DFT results

The (001) surface plane of TaPt (space group Pmma) (9.9 Å thick layer) was studied in r2SCAN+SOC, where its surface energy per unit area equals 2.47 J m-2.